Crystal & Space group & Method & Result \\
\hline
BaCu6O4 & P21/c, No. 14 & r2SCANh & calculated minimum direct band gap 2.26 eV; bandgap calculated with spin–orbit coupling (SOC) 2.24 eV; density 6.04 g/cm³; energy above the lowest-energy combination of other phases 44 meV/atom \\
AgCuHgZnBr6 & C2, No. 5 & r2SCANh & calculated minimum direct band gap 1.98 eV; density 5.31 g/cm³; energy above the lowest-energy combination of other phases 16 meV/atom \\